{"formula": "FePt", "sg": "C2/m", "expt.": "FePt (CuAuI type, P4/mmm): ordered moment = 2.8 μB (for Fe, 300 K, atomically ordered)", "xc": "PBEsol", "N(E) within ~0.2 eV of E_F [states/eV per atom]": 0.796, "avg. Fermi velocity v_F [10⁵ m/s]": 3.453, "spin polarization around the Fermi energy [%]": -42.57, "largest atomic spin magnetic moment [Bohr magnetons]": 2.823}
{"formula": "Ti4Ru5Al", "sg": "P4/mmm", "case": "(101) surface, 8.9 Å film", "xc": "PBEsol", "N(E) within ~0.2 eV of E_F [states/eV per atom]": 0.460}
{"formula": "tetragonal VMo₂", "sg": "I4/mmm, no. 139", "case": "(001) surface, d_slab = 9.2 Å", "xc": "MVS", "N(E) within ~0.2 eV of E_F [states/eV per atom]": 1.597}
{"formula": "orthorhombic Ru₂PtCuAl₂", "sg": "Cmmm, no. 65", "case": "(010) surface, d_slab = 12.6 Å", "xc": "r2SCAN+D3(BJ)-ATM+SOC", "N(E) within ~0.2 eV of E_F [states/eV per atom]": 0.843}